r2SCAN+rVV10//rev-vdW-DF2 predicts that SiHCl<sub>2</sub> adsorbed on Co/Si-terminated CoSi(100) precovered with 1.9 ethylcyclopentadienyl groups per square nanometre (1.56 nm² of surface per periodic cell) (remark: the same calculation in rev-vdW-DF2 missed its lab check on clean surfaces; the slab's lower magnetic state isn't used; the clean surface's cell may differ in width) has a change in adsorption energy from the clean surface (positive if weaker) of 0.23 eV.

rev-vdW-DF2 gives IrCl(CO)<sub>3</sub> adsorbed on the Ir(111) surface precovered with 5.8 × 10^14 CO/cm² (1.03 nm² of surface per periodic cell) (remark: this method missed its lab check on clean surfaces; the layer rearranges into a higher form than its reference, and a lower one may exist; it may split as it lands) a change in adsorption energy from the clean surface (positive if weaker) of 0.86 eV.